Formula, System, Method, Remark, Result
α-cristobalite SiO2(101) with 4.9 F per nm², "etch step (*O)SiF3 + Cl(g) → *O• + SiClF3(g) (Cl• breaking the last Si-O back bond, from the Si side; once the site has reacted with 2 HF), 1.63 nm² cell", HSE06-D3(BJ)//r2SCAN+rVV10, this method missed its lab check on barriers; semilocal DFT tends to lower or remove radicals' barriers, "activation barrier (from the adsorbed state) 1.66 eV; reverse barrier (from the adsorbed products) 0.51 eV; overall barrier (largest rise from any state to a later one, desorption included) 1.66 eV"
amorphous-phase La2Si2O7, "reaction Si-O + H2 → Si-H + H-O of one molecule with one Si-O bond, for cleavage of an individual 1.63 Å Si–O bond chosen for a low-lying transition state, target Si bearing 4 O, departing O shared by 1 Si and 2 La at 99° and 124° to that bond", r2SCAN+rVV10, "barely checked against measurements; a learned potential made the glass; other bonds change too; probably about 0.2 eV too low, to judge by coupled cluster on molecules; the search is unsure in glasses with a metal; the highest of 2 saddles; includes the molecule's move from another atom, where it may react more easily; a higher saddle may lie on the way", activation barrier (from the molecule's lowest state beside the bond) 0.76 eV
"Si(100)-(2×1), with one H on each dimer atom", "reaction Si-H* + LaCp3 → Si-La(C5H5)2* + CpH (ligand exchange on a hydrogen-ended surface), 1.18 nm² cell", rev-vdW-DF2//r2SCAN+rVV10, not checked against measurements, "activation barrier (from the adsorbed state) 0.99 eV; transition-state energy (relative to the separated reactants) 0.23 eV; reverse barrier (from the adsorbed products) 0.02 eV; overall barrier (largest rise from any state to a later one, desorption included) 1.70 eV"
bare anatase TiO2(001) surface, "etch step *TiCl3 + HCl(g) → *TiCl3-Cl + H (on 1 Cl) (HCl splitting its H-Cl bond; once the site has reacted with 3 HCl), 1.28 nm² slab cell", rev-vdW-DF2//r2SCAN+rVV10, "not checked against measurements; a barrierless path may exist; a higher saddle may lie on the way; the saddle covers only a later part of the step; the surface is metastable, as it has a lower form", activation barrier (from the adsorbed state) 0.06 eV; transition-state energy (relative to the separated reactants) -0.29 eV; overall barrier (largest rise from any state to a later one) 0.06 eV
Pd(111) with 3.8 Br per nm² on its terrace, "etch step *PdBr + *Br → PdBr2(g) (the Pd is an adatom, and takes Br from the terrace), 1.05 nm² cell", rev-vdW-DF2//r2SCAN+rVV10, not checked against measurements; its electronic state is in doubt; the saddle may be that of another motion, activation barrier 0.03 eV; reverse barrier (from the adsorbed products) 0.37 eV
"hydroxylated HfO2 (monoclinic) (-111), 2.3 terminal + 2.3 bridging OH/nm^2", "reaction O-Ta(NMe2)4* + H2O → O-Ta(NMe2)3(OH)* + HNMe2 (co-reactant's ligand exchange; following O-H* + Ta(NMe2)5 → O-Ta(NMe2)4* + HNMe2; the grafted Ta is bonded to one O and one OH of the surface), in-plane supercell area 1.31 nm²", rev-vdW-DF2//r2SCAN+rVV10, r2SCAN+rVV10 missed its lab check on barriers; a barrierless path may exist; the barrier may be largely the molecule's release from another site, activation barrier (from the adsorbed state) 1.26 eV; transition-state energy (relative to the separated reactants) 0.35 eV; reverse barrier (from the adsorbed products) 0.56 eV
"Ge(110), with one H on each top Ge atom", "etch step (*Ge)(*GeH)GeCl2 + HCl(g) → (*Ge)GeCl3 + *GeH2 (HCl breaking the Ge-Ge chain bond; once the site has reacted with 1 HCl), 1.36 nm² cell", HSE06-D3(BJ)//r2SCAN+rVV10 with a ωB97M-V cluster correction, r2SCAN+rVV10 missed its lab check on barriers; a higher saddle may lie on the way; other bonds change too; the saddle covers only a later part of the step, activation barrier (from the adsorbed state) 1.85 eV; transition-state energy (relative to the separated reactants) 1.58 eV
β-Si3N4(0001) with 6.0 Cl and 6.0 NH per nm², "etch step (*N)SiCl3 + HCl(g) → *NH + SiCl4(g) (HCl breaking the last Si-N back bond; once the site has reacted with 2 HCl), 1.50 nm² cell", r2SCAN+rVV10, this method missed its lab check on barriers; includes the strain of a crowded layer, "activation barrier (from the adsorbed state) 1.30 eV; transition-state energy (relative to the separated reactants) 1.13 eV; reverse barrier (from the adsorbed products) 2.65 eV; overall barrier (largest rise from any state to a later one, desorption included) 1.30 eV"
hydroxylated wurtzite ZnO(0001) with 5.6 bridging OH per nm², "etch step *Zn + *OH + HF(g) + H2O(g) → *Zn-F + H2O(g) + H2O(g) (HF turning OH into H2O, with H2O as the proton's relay), A_cell = 1.08 nm²", r2SCAN+rVV10, not checked against measurements; a higher saddle may lie on the way; other bonds change too; the polar slab has an unscreened field; the saddle covers only a later part of the step, activation barrier (from the start of the path) 0.32 eV; transition-state energy (relative to the separated reactants) -2.43 eV
β-ZrF4(100) carrying one extra ZrF4 formula unit, "ligand transfer F* + TiCl4 → Cl* + TiFCl3, which hands Cl to the added Zr atom (originally bonded to 6 F), 1.54 nm² slab cell", RPBE//r2SCAN+rVV10, r2SCAN+rVV10 missed its lab check on barriers; a higher saddle may lie on the way; a lower path may exist; the saddle may be that of another motion, activation barrier (from the start of the path) 0.25 eV; transition-state energy (relative to the separated reactants) 1.07 eV; reverse barrier (from the adsorbed products) 0.60 eV
clean AlN(10-10), "reaction B(C2H5)3(g) → B(C2H5)2* + C2H5* (dissociative adsorption; B(C2H5)2 goes to the N atom and C2H5 to the Al atom) at two top atoms that face each other across a trough (bare Al and bare N), 1.23 nm² cell", rev-vdW-DF2//r2SCAN+rVV10, r2SCAN+rVV10 missed its lab check on barriers, activation barrier (from the adsorbed state) 0.30 eV; transition-state energy (relative to the separated reactants) -1.50 eV; reverse barrier 0.23 eV; overall barrier (largest rise from any state to a later one) 0.30 eV
"clean Si(001)-2×1, strained by −1.5% in its plane", "reaction S (adatom) + Si (top layer) → S (top layer) + Si (adatom) (an adatom's exchange into the top layer), 2.29 nm² cell", HSE06-D3(BJ)//r2SCAN+rVV10, not checked against measurements; a bare dimer is flat rather than buckled in some state, activation barrier (largest rise from a minimum to a saddle) 1.65 eV; reverse barrier (largest rise from a minimum to a saddle) 0.64 eV
hydroxylated α-Al2O3(0001) surface (15.3 bridging OH nm⁻²), "reaction (O)2Al(OiPr)* + H2O → (O)2Al(OH)* + iPrOH (co-reactant's ligand exchange; following O-H* + AlMe2(OiPr) → O-AlMe(OiPr)* + CH4 and then O-H* + O-AlMe(OiPr)* → (O)2Al(OiPr)* + CH4; the grafted Al is bonded to two O and one OH of the surface), in-plane supercell area 1.37 nm²", HSE06-D3(BJ)//r2SCAN+rVV10, r2SCAN+rVV10 missed its lab check on barriers, "activation barrier (from the adsorbed state) 0.87 eV; transition-state energy (relative to the separated reactants) 0.14 eV; reverse barrier (from the adsorbed products) 0.08 eV; overall barrier (largest rise from any state to a later one, desorption included) 0.93 eV"
pristine (111) facet of bixbyite-phase In2O3, "etch step CCl4(g) → CCl3 (near the surface, with no covalent bond to it) + Cl (on 2 In), where the CCl3 is held as a cation (CCl4 breaking its C-Cl bond), A_cell = 1.78 nm²", rev-vdW-DF2//r2SCAN+rVV10, not checked against measurements, activation barrier (from the adsorbed state) 0.56 eV; transition-state energy (relative to the separated reactants) -0.16 eV; reverse barrier 0.19 eV; overall barrier (largest rise from any state to a later one) 0.56 eV
"Si2N2O (amorphous, surface groups per nm²: 1.7 NH2, 3.4 OH, 3.4 NH)", "etch step (*N)(*O)2Si(NH2) + HF(g) → (*N)(*O)2SiF + NH3(g) (HF replacing NH2), Si site with initial bond lengths Si-O 1.63, 1.64 Å and Si-N 1.71, 1.72 Å, breaking the 1.71 Å bond, 1.18 nm² cell", HSE06-D3(BJ)//r2SCAN+rVV10, "r2SCAN+rVV10 missed its lab check on barriers; its edge-sharing tetrahedra may be unusually reactive; one patch of a glass that a learned potential made; one site of one small amorphous model; the surface is metastable, as it has a lower form", activation barrier (from the adsorbed state) 0.68 eV; transition-state energy (relative to the separated reactants) -0.24 eV; reverse barrier (from the adsorbed products) 1.12 eV
Ni(111) clean surface, "reaction SiMe3(NMe2) → SiMe3* + NMe2* (dissociative adsorption), in-plane supercell area 0.83 nm²", r2SCAN+rVV10, this method missed its lab check on barriers; a lower path may exist; other bonds change too; the saddle covers only part of the step; the saddle may be that of another motion, activation barrier (from the adsorbed state) 0.97 eV; transition-state energy (relative to the separated reactants) -0.21 eV; reverse barrier 1.04 eV; overall barrier (largest rise from any state to a later one) 0.97 eV